Simulation summary

compound & space group & system & method & remark & surface energy [J/m2] & measured \\
\hline
intermetallic NbW3Mo6 & P21/m, No. 11 & (010) facet, 6.7 Å thick film & r2SCAN & - & 3.23 & - \\
W & Pm-3n & (110) surface, 4.4 Å film & HSE06 & doubtful: it includes the strain energy of another functional's geometry & 3.93 & W (Im-3m): mean surface energy 2.9 J/m² (crystal-vapour) \\
magnesium cadmium zinc sulfide (MgCd2ZnS4) & R3m, No. 160 & (11-20) facet, 8.0 Å thick film & HISS & doubtful: it includes the strain energy of another functional's geometry & 0.47 & - \\
In2PAs & Pmc21, No. 26 & (010) facet, 14.6 Å thick film & HSE06 & - & 0.50 & - \\